Computed values

Formula  Space group  Theory  Result
Al4GaLiZr2  P4/mmm, #123  PBEsol  net magnetic moment μ 0.00 Bohr magnetons per atom
NaZnAs  Pnma  r2SCAN+rVV10  atomic volume 18.9 A^3/atom
NbSbZr2  I-42m, #121  r2SCAN  density 7.67 g/cm^3; ΔE vs. competing phases 132 meV per atom; cohesive energy 5.52 eV/atom; density of states at the Fermi energy 1.00 per eV per atom
HSTa  P-3m1, #164  r2SCAN  density 8.57 g/cm^3; ΔE vs. competing phases 86 meV per atom; cohesive energy 5.08 eV/atom; density of states at the Fermi energy 0.17 per eV per atom
S3Sc2Y  P6_3/mmc, #194  PBEsol with the coupling to phonons  γ 11.27 mJ/(mol K²)
HfTcTi  I4mm, #107  r2SCAN  density 10.25 g/cm^3; ΔE vs. competing phases 34 meV per atom; cohesive energy 6.13 eV/atom; density of states at the Fermi energy 0.59 per eV per atom
LiBeN  P4/nmm  r2SCAN  density 2.31 g/cm^3; ΔE vs. competing phases 37 meV per atom; cohesive energy 4.34 eV/atom
BrHg2  C2/m, #12  HSE06  calculated direct band gap 1.03 eV
BaITe  P2_1/c, #14  r2SCAN+rVV10  density 5.51 g/cm^3; ΔE vs. competing phases -18 meV per atom; cohesive energy 3.84 eV/atom
C4CoSc3  Immm, #71  r2SCAN  solar absorptance of a flat surface 55 %; −Re(ε)/Im(ε) at a wavelength of 633 nm 0.00; reflectivity R(λ = 633 nm) 47 %; T_vis (10 nm film) 30 %
B6PbS12Sr2  Cc, #9  r2SCAN  net magnetic moment μ 0.00 Bohr magnetons per atom
CaSiZn  P6_3/mmc, #194  r2SCAN, from the Fermi surface  mean free-carrier plasma frequency ωpl 1.54 eV
F6PbTe  Fdd2, #43  r2SCAN  atomic volume 15.2 A^3/atom
H6TcY2  Fm-3m, #225  PBEsol  net magnetic moment μ 0.00 Bohr magnetons per atom
AuCaLiSn  F-43m, #216  PBEsol, harmonic  lowest zone-centre optic phonon wavenumber calculated with PBEsol (negative when imaginary) 97 cm-1; GGA-PBEsol frequency of the top Gamma-point phonon excluding the LO shift 292 cm-1; minimum phonon wavenumber over wave vectors that double the unit cell (DFT-PBEsol, negative when imaginary) 33 cm-1; PBEsol minimum phonon frequency ω_min (negative if imaginary, otherwise set to 0) 0 cm-1; maximum phonon frequency (PBEsol) 317 cm-1; PBEsol mean phonon frequency ⟨ω⟩ 157 cm-1
HHf2NbS6  R3m, #160  r2SCAN+D4  density 5.46 g/cm^3; ΔE vs. competing phases 50 meV per atom